DFT results

When the Ir/Ir via interface, fcc (111) on both sides, with 3.5 Cl atoms/nm² at the interface (listed from the bottom up, close-packed rows parallel, the two leads twinned) is calculated with PBEsol+SOC + Landauer transport (remark: the same calculation in r2SCAN missed its lab check on sharp joins of pure metals; an idealized interface), the RA is 0.652 fΩ m², the mean probability of electron backscattering at the interface is 54.1 % and the conductance per area from the Landauer formula is 0.8305 ×10¹⁵ S/m².
When the fcc Cu(111) / Zr-terminated CrB-type ZrSi(010) junction (listed from the bottom up, matched at 15:6 surface cells, strained by up to 1.5%, close-packed rows parallel) is calculated with r2SCAN + Landauer transport (remark: this method missed its lab check on sharp joins of pure metals; an idealized interface), the RA is 3.98 fΩ m², the average electron reflection coefficient, incident from the bottom Cu is 85.2 %, the mean backscattering probability for electrons from the upper ZrSi is 46.2 % and the conductance per area from the Landauer formula is 0.1649 ×10¹⁵ S/m².